Relaxed structures from a DFT study of Nb on Zr's site next to interstitial F in ZrO2 (P21/c)

They can include metastable forms, forms that only their symmetry keeps from distorting, and reference structures, such as a clean host or a free molecule. Many lattices were held, and may come from another functional. Learned potentials proposed many of the starting structures, and made any amorphous part.

A supercell with the defect (1 F, 1 Nb, 96 O and 47 Zr atoms), relaxed in r2SCAN:
145
Lattice="-4.2917 -10.4497 -5.2508 4.2917 -10.4497 5.2508 -11.1685 5.2249 5.2802" pbc="T T T"
Zr -3.333 -10.262 -3.7
O -4.931 -9.134 -2.748
O -4.56 -11.793 -2.47
O -4.484 -6.577 -2.497
O -2.609 -14.743 -1.838
O -7.773 -9.548 -1.83
O -2.579 -9.541 -1.84
O -2.622 -4.327 -1.825
Zr -6.08 -10.666 -1.502
Zr -6.027 -5.468 -1.499
Zr -3.802 -13.261 -1.092
Zr -8.991 -8.05 -1.089
Zr -3.806 -8.073 -1.108
O -12.309 -7.165 -0.956
O -2.114 -17.371 -0.779
O -7.264 -12.171 -0.773
O -7.24 -6.939 -0.789
O -2.101 -6.944 -0.793
O -2.177 -12.084 -0.608
O -0.257 -19.634 -0.127
O -5.383 -14.396 -0.119
O -0.247 -14.388 -0.122
O -10.527 -9.204 -0.092
O -5.377 -9.171 -0.116
O -0.237 -9.188 -0.111
O -5.398 -3.957 -0.106
O -0.254 -3.961 -0.12
O -9.945 -6.541 0.11
O -4.9 -6.498 0.124
O -4.936 -11.715 0.174
F -11.977 -5.349 0.554
O -3.048 -13.987 0.82
O -8.175 -8.758 0.808
O -3.034 -8.761 0.799
O -8.203 -3.491 0.762
O -3.058 -3.507 0.812
O -13.469 -3.381 0.896
Zr -1.33 -18.078 1.112
Zr -6.494 -12.853 1.125
Zr -6.492 -7.625 1.111
Zr -1.323 -7.623 1.106
Zr -11.709 -7.542 1.087
Zr -11.661 -2.387 1.134
Zr -6.487 -2.402 1.136
Zr -1.334 -2.386 1.119
Zr -1.343 -12.847 1.15
Zr -4.263 -15.474 1.511
Zr 0.906 -15.446 1.515
Zr -9.407 -10.219 1.543
Zr -4.232 -10.228 1.541
Zr 0.908 -10.234 1.527
Zr -9.433 -5.017 1.511
Zr -4.246 -5.011 1.537
Zr 0.906 -4.997 1.512
Zr -4.259 0.225 1.541
O -7.692 -6.111 1.829
O -2.537 -6.133 1.836
O -7.671 -0.894 1.824
O -2.565 -0.904 1.832
O -2.54 -16.565 1.87
O -2.551 -11.366 1.914
O -7.649 -11.341 1.861
O -13.122 -6.496 2.188
O -0.668 -14.352 2.53
O -5.782 -14.329 2.531
O -10.969 -9.068 2.513
O -5.807 -9.136 2.521
O -0.68 -9.124 2.523
O -10.977 -3.871 2.518
O -5.824 -3.886 2.521
O -0.666 -3.889 2.504
O -5.838 1.343 2.527
O -5.339 -17.007 2.747
O -0.195 -6.576 2.746
O -10.537 -6.524 2.746
O -5.299 -11.87 2.838
O -10.503 -11.778 2.777
O -0.194 -11.796 2.766
O -5.358 -6.577 2.755
O -10.513 -1.348 2.761
O -5.35 -1.345 2.769
O 1.672 -9.55 3.423
O -8.633 -4.319 3.402
O -3.486 -4.335 3.438
O -8.689 0.791 3.447
O -8.651 -14.777 3.466
O -3.489 -14.693 3.465
O -8.636 -9.562 3.455
O -3.48 -9.552 3.46
Zr -6.931 -5.442 3.735
Zr -1.765 -5.444 3.731
Zr -6.945 -15.894 3.786
Zr -12.078 -10.653 3.754
Zr -6.917 -10.682 3.764
Zr -1.767 -10.656 3.752
Zr -12.095 -5.499 3.795
Zr -12.071 -0.218 3.762
Zr -6.926 -0.22 3.76
Nb -4.624 -13.303 4.135
Zr -9.829 2.358 4.137
Zr -9.855 -13.27 4.188
Zr 0.481 -13.287 4.163
Zr -9.843 -8.054 4.155
Zr -4.685 -8.051 4.172
Zr 0.477 -8.056 4.158
Zr -9.839 -2.843 4.16
Zr -4.685 -2.832 4.17
O -8.117 -12.178 4.48
O -3.044 -12.184 4.465
O 2.187 -12.16 4.468
O -8.131 -6.935 4.463
O -2.968 -6.94 4.471
O -8.107 -1.746 4.468
O -6.085 -14.284 5.046
O -6.259 -9.182 5.149
O -1.1 -9.167 5.152
O -6.253 -3.962 5.151
O -10.951 -11.7 5.399
O -5.756 -11.731 5.382
O -0.675 -11.722 5.375
O -10.935 -6.511 5.405
O -5.786 -6.497 5.386
O -0.628 -6.487 5.372
O -10.926 -1.277 5.397
O -5.775 -1.284 5.404
O -10.905 3.943 5.404
O -9.053 1.673 6.018
O -9.077 -8.725 6.064
O -3.932 -8.711 6.092
O 1.24 -8.728 6.06
O -9.065 -3.525 6.064
O -3.915 -3.505 6.073
Zr -7.356 -7.617 6.372
Zr -2.212 -7.604 6.385
Zr -7.356 -2.396 6.379
Zr -5.11 -10.25 6.784
Zr -5.117 -5.006 6.795
O -8.531 -11.311 7.094
O -8.553 -6.128 7.11
O -3.379 -6.071 7.086
O -8.557 -0.904 7.114
O -6.691 -9.107 7.771
O -6.689 -3.88 7.781
O -6.207 -6.565 8.015
Zr -7.774 -5.445 9.016
